{"compound": "V3BC2", "space_group": "C2", "system": "temperature: 1600", "method": "PET-MAD", "difference between the largest and the smallest expansion along the cell's axes, from 300 K to 1600 K, in dynamics under a universal potential [10⁻⁶/K]": 1.6}